When a neutral O vacancy (4-fold site) in CaSn2O5 in Cmcm (48-atom cell) is calculated with DFT-HSE06, the calculated largest gap near E$_F$ is 1.645 eV and the calculated occupied-unoccupied gap is 1.331 eV.
When the (0001) facet of Ta$_3$Mo$_4$ in #166 (13.0 Å thick) is calculated with HISS, the N(E) within ~0.2 eV of E$_F$ is 0.566 states/eV per atom.
We ran HISS on the (001) facet of Fr$_5$HF$_4$ in #87 (9.2 Å thick) and found that its calculated direct band gap is 3.600 eV.
When the (001) facet of orthorhombic antiperovskite Sr$_3$SiO (10.6 Å thick) is calculated with HSE12s, the ionization potential is 1.96 eV.
We ran EV93 on a (101) film of Pt3Ga (about 9 Å thick, with Ni for the outermost Pt) and found that its magnetic moment is 0.21 μB/atom.
When the (110) facet of Sr$_2$RuH$_6$ in #225 (8.0 Å thick) is calculated with DFT-HSE06, the conduction band minimum below the vacuum level is 1.89 eV.
We ran SevenNet-l3i5 (machine-learned potential) on the neutral Al vacancy (V$_{Al}$) in Au$_4$Al in #87 (Au-rich environment, 25 atoms per supercell) and found that its formation energy E$_f$ is 0.15 eV.
We ran OFR2 on the neutral Ni vacancy (V$_{Ni}$) (site 2 of 3) in Ca$_2$Ni$_4$ZnP$_3$ in #115 (cell size N$_{atoms}$ = 30) and found that its N(E) within ~0.4 eV of E$_F$ is 0.515 states/eV per atom.